At the DFT-r2SCAN level, monoclinic Ag5 S4 Sb1 (C2/m) (uniaxial strain ε = -1% along [100]) shows a maximum first-shell S–neighbour separation r_max of 2.907 Å and a ⟨ε⊥⟩ of 0.447 %.

At the DFT-r2SCAN level, tetragonal Ba6 Bi3 O2 (I4/mmm) shows a compression modulus of 32 GPa.

According to DFT-HSE06, tetragonal Au1 Mg1 Rb1 Te2 (I-4m2) (with the lattice vectors of RbMgAgTe2) has a computed Eg^dir of 1.649 eV.

At the DFT-PBEsol level, tetragonal Ge1 Sc5 Te4 (I4/m) shows an atomic volume of 23.7 A^3/atom.

According to DFT-r2SCAN, Ti2Mo (C2/m) has an atomic volume of 16.3 A^3/atom.

According to DFT-PBEsol, Cs3MnCl5 (I4/mcm) has a compression modulus of 13 GPa.

According to DFT-r2SCAN, Ir7Pb (Fm-3m) has an atomic volume of 15.2 A^3/atom.

According to DFT-HSE06, monoclinic Hg1 K2 Se2 (C2/m) has a computed Eg^dir of 2.621 eV and a hole effective mass (harmonic mean over directions) of 1.041 m_e.

At the DFT-PBEsol level, orthorhombic Cd1 Nb2 O6 (Pbcn) (remark: doubtful) shows an average electron effective mass of 3.96 m_e.

At the LAK level, MgLa2SnO6 (R-3) shows a computed bandgap energy of 5.23 eV.

At the BEEF-vdW level, monoclinic Mo5 Ni2 Ru3 (Cm) (at 2.5 gigapascals) shows a N(E) within ~0.2 eV of EF of 0.955 states/eV per atom.

According to r2SCAN+rVV10, tetragonal In3 Ni12 Sn1 (P4/mmm) has a N(E) within ~0.4 eV of EF of 0.722 states/eV per atom, a DOS spin polarization near EF of -45.75 % and a largest atomic spin magnetic moment of 0.345 Bohr magnetons.

According to r2SCAN+rVV10, monoclinic Ag4 Au5 Mn1 (P2/m) (remark: not the ground state) has a computed bandgap energy of 0.00 eV.

According to MACE-MPA-0 (machine-learned potential), trigonal Al2 Ca3 O9 Ti1 (P-3m1) has an atomic volume of 11.0 A^3/atom.

At the vdW-DF-cx level, tetragonal Ag4 Au4 Sn1 (I4/mmm) (remark: doubtful: it includes the strain energy of another functional's geometry) shows a ΔHf of -0.07 eV/atom.

According to HSE12s+SOC, orthorhombic Cu2 La2 O5 (Pbam) has a computed bandgap energy of 0.00 eV.

According to DFT-HSE06, trigonal Hg5 Pb3 S8 (P3m1) has a computed Eg^dir of 0.912 eV.

According to r2SCAN+D3(BJ), C2H4N2S2 (P21/c) has an atomic volume of 12.1 A^3/atom.

At the HLE16 level, orthorhombic Ag1 Cs3 H4 (Imm2) (remark: doubtful) shows a hole effective mass (harmonic mean over directions) of 1.783 m_e.

According to vdW-DF-C09, rhombohedral Pb4 S5 Sn1 (R-3m) has a ΔHf of -0.74 eV/atom.

According to DFT (LDA), monoclinic C4H2N10O7 (Pc) (at 1.5 gigapascals) (remark: doubtful) has an average electron effective mass of 5.22 m_e.

At the DFT-HSE06 level, rhombohedral Cu2 In2 Pd3 (R-3m) (biaxially strained by -1% in the (0001) plane) shows an atomic volume of 15.8 A^3/atom.

According to DFT (LDA), cubic Li3 Mg1 (Pm-3m) has an atomic volume of 18.9 A^3/atom.

According to SCAN, Mg2BeCd2HgSe6 (Pm) has an atomic volume of 25.7 A^3/atom.